Compound  System  Theory  Remark  Ideal tensile strength change vs. pristine GB [%]
Re substituting for Mo at the Σ9 (114)[1-10] symmetric tilt grain boundary in bcc Mo  one Re atom per 0.21 nm² of boundary, pulled along its normal at 0 K with the lateral lattice held, 36-site bicrystal 4.5 Å across at its narrowest with boundaries 14 Å apart  DFT (r2SCAN)  not checked against measurements  16.8
interstitial O at the Σ5 (210)[001] symmetric tilt grain boundary in fcc Cu  O boundary coverage Γ = 1/(0.14 nm²), extension normal to the boundary at 0 K with the in-plane lattice clamped, bicrystal with 30 sites, least width 3.6 Å and 12 Å between adjacent boundaries  DFT (PBEsol)  not checked against measurements; the boundary with O gave way in part first, so it may depend much on the loading steps  -40.5